[r2SCAN+rVV10 with HSE06 band edges] zinc cyanamide (110) grown on strontium titanate (110): VBO (ZnCN2 relative to SrTiO3) = 1.07 eV, CBO (ZnCN2 relative to SrTiO3) = 2.65 eV
[r2SCAN+rVV10] TiRu(111)/AgScSe2(0001) junction, lattice match 2 (remark: this method failed a lab check: work of separation): work of separation W_sep = 2.33 J m-2
[r2SCAN+rVV10] Im-3m Na(111) on P63/mmc Na3P(10-10), fit 3 (remark: this method failed a lab check: work of separation): work of separation W_sep = 0.422 J m-2
[r2SCAN with HSE06 band edges] Mn3Co on amorphous Al2O3 (remark: a learned potential made the glass; doubtful): barrier height Φ_Bp = 4.03 eV
[r2SCAN+rVV10 with HSE06 band edges] Pmn21 AgCu2PS4(010) on 6H SiC(10-10): VBO (AgCu2PS4 relative to SiC) = 0.620 eV, CBO (AgCu2PS4 relative to SiC) = 0.200 eV
[r2SCAN+rVV10] InGaP2(100) [zincblende (110)]/Sr4P2O(001) junction: work of separation W_sep = 0.819 J m-2, smallest cross-interface atomic separation = 2.59 Å, interface dipole (ID) = 1.51 eV
[r2SCAN+rVV10] ruthenium aluminide (110)/tetraindium tritelluride (010) junction: smallest cross-interface atomic separation = 2.59 Å, interface dipole (ID) = 0.384 eV
[r2SCAN+rVV10 with HSE06 band edges] hexagonal boron nitride (0001) grown on barium metasilicate (001): VBO (BN relative to BaSiO3) = 1.09 eV, CBO (BN relative to BaSiO3) = 0.147 eV
[r2SCAN+rVV10 with HSE06 band edges] boron phosphide (110) grown on titanium dioxide (101) [I4_1/amd]: VBO (BP relative to TiO2) = 2.73 eV, CBO (BP relative to TiO2) = 1.08 eV
[r2SCAN+rVV10 with HSE06 band edges] Fm-3m Cs2SnCl6(111) on P-3m1 SrMg2As2(0001): VBO (Cs2SnCl6 relative to SrMg2As2) = -2.78 eV, CBO (Cs2SnCl6 relative to SrMg2As2) = -0.723 eV
[r2SCAN+rVV10] Sc3InN(100)/Si2CN4(100) junction (remark: this method failed a lab check: work of separation): work of separation W_sep = 2.21 J m-2
[HSE06 + spin-orbit coupling] AlAsSb (25% Sb)/InAlAs (31.25% In) heterojunction, (110) orientation, at the in-plane lattice constant of In0.3125Al0.6875As: CBO (In0.3125Al0.6875As relative to AlAs0.75Sb0.25) = 0.0935 eV, VBO (AlAs0.75Sb0.25 relative to In0.3125Al0.6875As) = 0.163 eV, theoretical E_g(AlAs0.75Sb0.25) = 1.62 eV, theoretical E_g(In0.3125Al0.6875As) = 1.88 eV
[DFT-r2SCAN] amorphous Nb0.6Ge0.4O2.3–4H-SiC interface (remark: a learned potential made the glass): insulator mass density ρ = 3.28 g/cm3, electronic dielectric constant of the gate insulator = 3.04
[HSE06 with r2SCAN's spin-orbit shift] 1L-hafnium disulfide/1L-zirconium diselenide: theoretical E_g(ZrSe2) = 1.08 eV, theoretical E_g(HfS2) = 2.01 eV
[r2SCAN+rVV10] silver(100)/NaTmS2(10-14) junction, lattice match 2 (remark: this method failed a lab check: work of separation): work of separation W_sep = 0.785 J m-2
[r2SCAN+rVV10] P-3m1 TiTe2(0001) on I-42d CuAlS2(101) (remark: this method failed a lab check: work of separation): work of separation W_sep = 0.273 J m-2